Calculated properties

the reaction Si2H6* + Cl* → SiH3SiH2* + HCl* on Mo(110) precovered with 8.9 Cl per nm², 1.12 nm² cell by RPBE//rev-vdW-DF2 (remark: not checked against measurements; an adsorbed state may be short-lived) → energy change of the surface reaction, each species adsorbed on its own 0.53 eV
clean Cu(111), reaction [CH3O3S]* + Ru(EtCp)2 → EtCp* + [CH3O3S]Ru(EtCp) (Ru(EtCp)2 = bis(ethylcyclopentadienyl)ruthenium) at a full inhibitor layer of methanesulfonic acid (bound by MeSO3H → CH3SO3* + ½ H2; 5.4 per nm²), 1.48 nm² cell by r2SCAN+rVV10 (remark: not checked against measurements; a surface atom is drawn up, over an unknown barrier; the reference layer relaxed to a lower form) → E(separated products) − E(separated reactants) 3.10 eV
PH₃* dissociation to PH₂* + H* at the (0001) surface of ruthenium by rev-vdW-DF2 (remark: not checked against measurements) → energy change of the surface reaction, each species adsorbed on its own -1.20 eV
otherwise H-covered 4H-SiC(0001) with bilayer steps, reaction H(g) + SiH3* → SiH2* + H2(g) (abstraction by a radical) at a surface C atom at a step's edge, a neighbouring C bears H, 2.62 nm² cell by rev-vdW-DF2//r2SCAN+rVV10 (remark: not checked against measurements) → E(separated products) − E(separated reactants) -0.87 eV, E_rxn with the gaseous product still adsorbed, relative to the separated reactants -0.90 eV, product desorption energy 0.03 eV
a-SiO₂ (4.1 OH/nm²), reaction [C4H7O2]* + Hf(NMe2)4 → NMe2* + [C4H7O2]Hf(NMe2)3 (Hf(NMe2)4 = tetrakis(dimethylamido)hafnium) at a full inhibitor layer of butanoic acid (bound by nPrCOOH + OH* → C4H7O2* + H2O; 3.4 per nm²), less one molecule per cell,, 1.45 nm² cell by r2SCAN+rVV10 (remark: not checked against measurements; one patch of a glass that a learned potential made; the slab has a lower form) → E(separated products) − E(separated reactants) -0.46 eV
the reaction Rh(cod)* → Rh(cyclo[CH2CH2CHCHCH2CHCHCH])* + H* on Rh(211), cod: 1,5-cyclooctadiene by rev-vdW-DF2 (remark: this method puts whole depositions too far uphill) → energy change of the surface reaction, each species adsorbed on its own -0.23 eV
amorphous HfO2 with 6.7 OH per nm², reaction O-H* + HfCp2Cl2 → O-Hf(C5H5)Cl2* + CpH (HfCp2Cl2 = dichlorobis(cyclopentadienyl)hafnium) at a full inhibitor layer of (dimethylamino)trimethylsilane (bound by SiMe3(NMe2) + H* → SiC3H9* + C2H7N; 2.5 per nm²), less one molecule per cell,, 1.19 nm² cell by optB88-vdW//r2SCAN+rVV10 (remark: not checked against measurements; one patch of a glass that a learned potential made; other bonds change too) → ΔE, separated reactants → adsorbed products -0.39 eV, E(separated products) − E(separated reactants) -0.66 eV
BHF* dissociation to BF* + H* at the (110) surface of tungsten by RPBE//rev-vdW-DF2 (remark: not checked against measurements) → energy change of the surface reaction, each species adsorbed on its own -0.28 eV
reaction N2* → 2 N* on Si-terminated MnP-type RhSi(011) (axes b < a < c) by optB88-vdW//rev-vdW-DF2 (remark: not checked against measurements) → energy change of the surface reaction, each species adsorbed on its own 1.47 eV
decomposition of surface-bound CH₃NCH₂ to surface-bound CH₃N and CH₂ on aluminum-terminated Al₃Ta(110) by RPBE//rev-vdW-DF2 (remark: not checked against measurements) → energy change of the surface reaction, each species adsorbed on its own -0.71 eV
CH₃CH₂CH₂CH₃* dissociation to CH₃CH₂CH₂CH₂* + H* over the hexagonal MoSi₂(101̄1) surface with Si termination by RPBE//rev-vdW-DF2 (remark: not checked against measurements) → energy change of the surface reaction, each species adsorbed on its own -0.01 eV
the reaction Mo(NH3)(CO)4* → Mo(NH3)(CO)3* + CO* on Mo/N-terminated β-Mo2N(001) by r2SCAN+rVV10//rev-vdW-DF2 (remark: this method puts whole depositions too far uphill) → energy change of the surface reaction, each species adsorbed on its own -0.29 eV
OH-terminated α-Al₂O₃(0001) with a bridging-OH coverage of 15.3 per nm², reaction O-H* + (O)2AlMe* → (O)3Al* + CH4 (later ligand exchange; following O-H* + AlMe3 → O-AlMe2* + CH4 and then O-H* + O-AlMe2* → (O)2AlMe* + CH4; the grafted Al is bonded to one Al, two O and one OH of the surface), 1.37 nm² cell by RPBE//r2SCAN+rVV10 (remark: not checked against measurements) → E_rxn to fully separated products 1.50 eV, reaction energy including product desorption, at the best site found 1.17 eV
non-crystalline Si₃N₄ with 4.3 surface NH₂ and 4.3 surface NH per square nanometer, reaction HexSH → C6H13S* + H* (by S-H scission, opening one of the surface's Si-N bonds; HexSH = hexanethiol), 1.16 nm² cell by HSE06-D3(BJ)//r2SCAN+rVV10 (remark: not checked against measurements; its edge-sharing tetrahedra may be unusually reactive; one patch of a glass that a learned potential made; the slab has a lower form) → ΔE, separated reactants → adsorbed products -1.00 eV